Computed values

| Formula | Space group | Theory | Cohesive energy by the RPA [eV per atom] |
|---|---|---|---|
| ScTi2N3 | P-3m1 | the RPA on formation and cohesion (on r2SCAN's orbitals) | 6.45 |
| CoNi4Be8 | R-3m | the RPA on formation and cohesion (on r2SCAN's orbitals) | 3.91 |